Calculated properties

Calculations on an extra Ge atom in amorphous Ta50N32O18 (relaxed from the largest voids, mean over sites) with PBEsol on r2SCAN geometries (remark: not checked against measurements; a learned potential made the glass) yield a formation energy in the Ge-rich limit (bulk Ge reference) of 0.57 eV.
With PBEsol on r2SCAN geometries, we obtain for a sodium-for-molybdenum substitution in Mo3Si [Pm-3n, #223] (rich limits set by the pure elements or spontaneous vacancies, ignoring other compounds) (remark: not checked against measurements) a heat of solution of bulk sodium at the Mo-rich limit of 3.51 eV and a heat of solution of bulk sodium at the Si-rich limit of 3.02 eV.